Computed values

At the r²SCAN + harmonic transition-state theory level, near-interface trivalent silicon (two Si back bonds, one O back bond), SiO2 on Si(001) (1.2 Å into the Si from interface 1, total charge 0, reaction: Si-H + HF → Si-F + H2) (remark: one path at one site in one model; the reactants have a lower arrangement; only H's modes are counted; no tunnelling; not checked against measurements) shows a kinetic isotope effect on the forward rate, hydrogen over deuterium (at 125 °C) of 3.0 and a kinetic isotope effect on the forward rate, hydrogen over deuterium (at 400 °C) of 2.1. At the r²SCAN + harmonic transition-state theory level, a •N=Si2 center near the Si3N4 interface with polar GaN surfaces (2.7 Å into the amorphous Si3N4 from interface 1, the Ga face, (0001), of GaN against Si3N4, total charge 0, reaction: N-H + H′2 → N-H′ + HH′) (remark: one path at one site in one model; the bonds that change differ from those named; more than one step, with one saddle converged; only H's modes are counted, with one too many at the saddle; no tunnelling; not checked against measurements) shows a kinetic isotope effect on the forward rate, hydrogen over deuterium (at 125 °C) of 1.4, a kinetic isotope effect on the forward rate, hydrogen over deuterium (at 400 °C) of 1.2, a kinetic isotope effect on the reverse rate, hydrogen over deuterium (at 125 °C) of 0.9 and a kinetic isotope effect on the reverse rate, hydrogen over deuterium (at 400 °C) of 1.0. According to r²SCAN + harmonic transition-state theory, a Si dangling bond (Si₂O back-bonds) near the interface of SiO2 with Si0.75Ge0.25(001) strained to the Si lattice (0.7 Å into the Si0.75Ge0.25 from interface 2, total charge 0, reaction: Si-H → H in one of that atom's back bonds) (remark: one path at one site in one model; only H's modes are counted, with one too many at the saddle; no tunnelling; the same calculation in HSE06 missed its lab check) has a kinetic isotope effect on the forward rate, hydrogen over deuterium (at 125 °C) of 1.4 and a kinetic isotope effect on the forward rate, hydrogen over deuterium (at 400 °C) of 1.2. At the r²SCAN + harmonic transition-state theory level, O vacancy near the amorphous SiO2/amorphous InGaZnO4 interface (model 2) (3.4 Å into the amorphous InGaZnO4 from interface 2, total charge 0, reaction: the O vacancy + H2 → 2 H on its cations) (remark: one path at one site in one model; only H's modes are counted; no tunnelling; not checked against measurements) shows a kinetic isotope effect on the forward rate, hydrogen over deuterium (at 125 °C) of 3.7, a kinetic isotope effect on the forward rate, hydrogen over deuterium (at 400 °C) of 2.6, a kinetic isotope effect on the reverse rate, hydrogen over deuterium (at 125 °C) of 2.0 and a kinetic isotope effect on the reverse rate, hydrogen over deuterium (at 400 °C) of 1.7. According to r²SCAN + harmonic transition-state theory, oxygen vacancy near the a-HfO2/a-InGaZn4O7 interface (2.9 Å into the amorphous InGaZn4O7 from interface 2, total charge +1, reaction: H in the O vacancy → the vacancy + H on a nearby anion) (remark: one path at one site in one model; an end point may not be fully relaxed; may include a change elsewhere in the stack; more than one step, with one saddle converged; only H's modes are counted; no tunnelling; not checked against measurements) has a kinetic isotope effect on the forward rate, hydrogen over deuterium (at 125 °C) of 2.0, a kinetic isotope effect on the forward rate, hydrogen over deuterium (at 400 °C) of 1.6, a kinetic isotope effect on the reverse rate, hydrogen over deuterium (at 125 °C) of 4.3 and a kinetic isotope effect on the reverse rate, hydrogen over deuterium (at 400 °C) of 2.5. According to r²SCAN + harmonic transition-state theory, a near-interface oxygen vacancy in the Al2O3/As-terminated In0.5Ga0.5As(001) stack (1.8 Å into the amorphous Al2O3 from interface 1, the upper As-terminated (001) face of In0.5Ga0.5As against Al2O3, total charge +1, reaction: H in the O vacancy → the vacancy + H on a nearby anion) (remark: one path at one site in one model; an end point may not be fully relaxed; more than one step, with one saddle converged; only H's modes are counted; no tunnelling; not checked against measurements) has a kinetic isotope effect on the forward rate, hydrogen over deuterium (at 125 °C) of 2.7 and a kinetic isotope effect on the forward rate, hydrogen over deuterium (at 400 °C) of 1.9. According to r²SCAN + harmonic transition-state theory, regular network Al-O bond near the interface of a-InGa3Zn2O8 with an a-Al2O3 overlayer (0.1 Å into the amorphous InGa3Zn2O8 from interface 1, total charge 0, reaction: among the atoms of Al-O + H2, a step that breaks In-O and H-H and forms In-H, Zn-O and O-H) (remark: one path at one site in one model; a more direct path may be much lower; only H's modes are counted; no tunnelling; not checked against measurements) has a kinetic isotope effect on the forward rate, hydrogen over deuterium (at 125 °C) of 3.0 and a kinetic isotope effect on the forward rate, hydrogen over deuterium (at 400 °C) of 2.3. At the r²SCAN + harmonic transition-state theory level, an O vacancy near the interface of amorphous Al2O3 on bixbyite In2O3(001) (4.8 Å into the bixbyite In2O3 from interface 2, total charge 0, reaction: the O vacancy + H2 → 2 H on its cations) (remark: one path at one site in one model; only H's modes are counted; no tunnelling; not checked against measurements) shows a kinetic isotope effect on the forward rate, hydrogen over deuterium (at 125 °C) of 4.7, a kinetic isotope effect on the forward rate, hydrogen over deuterium (at 400 °C) of 2.8, a kinetic isotope effect on the reverse rate, hydrogen over deuterium (at 125 °C) of 1.9 and a kinetic isotope effect on the reverse rate, hydrogen over deuterium (at 400 °C) of 1.6. At the r²SCAN + harmonic transition-state theory level, oxygen vacancy near the a-Al2O3/a-SiO2 interface (1.2 Å into the amorphous Al2O3 from interface 1, total charge 0, reaction: the O vacancy + H2 → 2 H on its cations) (remark: one path at one site in one model; only H's modes are counted; no tunnelling; not checked against measurements) shows a kinetic isotope effect on the forward rate, hydrogen over deuterium (at 125 °C) of 2.6, a kinetic isotope effect on the forward rate, hydrogen over deuterium (at 400 °C) of 2.1, a kinetic isotope effect on the reverse rate, hydrogen over deuterium (at 125 °C) of 1.8 and a kinetic isotope effect on the reverse rate, hydrogen over deuterium (at 400 °C) of 1.5. At the r²SCAN + harmonic transition-state theory level, non-defect O atom near the interface of a-In3GaZn2O8 with an a-HfO2 overlayer (1.7 Å into the amorphous In3GaZn2O8 from interface 1, total charge +1, reaction: O-H → H on another O, sought towards the channel's middle) (remark: one path at one site in one model; only H's modes are counted; no tunnelling; not checked against measurements) shows a kinetic isotope effect on the forward rate, hydrogen over deuterium (at 125 °C) of 2.8 and a kinetic isotope effect on the forward rate, hydrogen over deuterium (at 400 °C) of 2.0. According to r²SCAN + harmonic transition-state theory, a C₃≡Si• centre near the nitrided SiO2/4H-SiC interfaces on the polar faces (0.7 Å into the 4H-SiC from interface 1, the Si face, (0001), of 4H-SiC against nitrided SiO2, total charge 0, reaction: Si• + HF → Si-F + H) (remark: one path at one site in one model; the reactants have a lower arrangement; only H's modes are counted; no tunnelling; not checked against measurements) has a kinetic isotope effect on the forward rate, hydrogen over deuterium (at 125 °C) of 5.0 and a kinetic isotope effect on the forward rate, hydrogen over deuterium (at 400 °C) of 2.7. According to r²SCAN + harmonic transition-state theory, a Si dangling bond (backed by two Si and one O) near the interface of Al-doped HfO2/SiO2 on Si(001) (0.5 Å into the Si from interface 1, the upper (001) face of Si against SiO2, total charge 0, reaction: Si• + H2 → Si-H + H) (remark: one path at one site in one model; only H's modes are counted; no tunnelling; the same calculation in HSE06 missed its lab check) has a kinetic isotope effect on the forward rate, hydrogen over deuterium (at 125 °C) of 4.2 and a kinetic isotope effect on the forward rate, hydrogen over deuterium (at 400 °C) of 2.7. At the r²SCAN + harmonic transition-state theory level, an N dangling bond (backed by three Ga) near the interface of SiO2 on the polar faces of GaN (1.0 Å into the GaN from interface 2, the N face, (000-1), of GaN against SiO2, total charge 0, reaction: among the atoms of N-H + H′2, a step that breaks H-H and forms N-H and Si-H) (remark: one path at one site in one model; a more direct path may be much lower; only H's modes are counted; no tunnelling; not checked against measurements) shows a kinetic isotope effect on the forward rate, hydrogen over deuterium (at 125 °C) of 2.3, a kinetic isotope effect on the forward rate, hydrogen over deuterium (at 400 °C) of 2.1, a kinetic isotope effect on the reverse rate, hydrogen over deuterium (at 125 °C) of 4.3 and a kinetic isotope effect on the reverse rate, hydrogen over deuterium (at 400 °C) of 2.5.